DFT results

SiO2 on (111)-oriented Si, Si atom (bonded to 4 Si at 2.33 to 2.36 Å; 2.6 Å from the defect's centre; 7.9 Å into the Si from the other interface) at interstitial H (charge -1; 8.5 Å into the Si from the interface) in a stack | HSE06 ΔSCF (remark: atoms' shifts narrowly missed their lab check; one small model of the interface; the frozen core made Si's shifts 12% too large in test molecules) | core-level Si 2p binding-energy shift (relative to the mean line inside the Si without the defect): -0.56 eV